Simulation summary

AlCaF$_6$ (space group Fm$\bar{3}$m), neutral calcium-on-aluminum antisite defect, 32-atom host supercell by MN15-L => density of states within about 0.4 eV of the Fermi energy 1.104 states/eV per atom
Ga$_2$Pt$_9$Ta (space group P4/mmm), neutral gallium vacancy defect, 24-atom host supercell by v2-sregTM => density of states within about 0.4 eV of the Fermi energy 0.566 states/eV per atom
GaV₂C MAX phase, lithium replacing gallium (Li_Ga), 1/8 substitution by r2SCAN+rVV10 => density of states within about 0.4 eV of the Fermi energy 0.547 states/eV per atom
Cr$_3$Mn$_6$MoV$_2$ (space group I4mm) by r2SCAN meta-GGA (remark: doubtful: the cells may be in different spin or electronic states, so their differences needn't come from the stated change) => density of states within about 0.4 eV of the Fermi energy 1.130 states/eV per atom, excess enthalpy over a mechanical mixture of P4/mmm VCr$_2$Mn$_3$ and P4/mmm VMo$_2$Mn$_3$ 40.54 meV per atom